DFT results

Formula & Space group & Theory & RI (long-wavelength limit) & Electronic contribution to the dielectric constant & Index of refraction at 589 nm & Zero-frequency electronic birefringence Δn(0) & Δn(589 nm) & Threshold energy for direct absorption of 1 per micrometer [eV] \\
\hline
Tl$_{2}$Zr$_{2}$SnSe$_{6}$ & No. 12 & r2SCAN+rVV10 shifted to the HSE06 gap & 3.18 & 10.1 & 3.96 & 0.238 & 0.734 & 1.84 \\
Ag$_{2}$TiTeO$_{6}$ & No. 146 & r2SCAN shifted to the HSE06 gap & 2.16 & 4.65 & 2.26 & 0.045 & 0.055 & 2.83 \\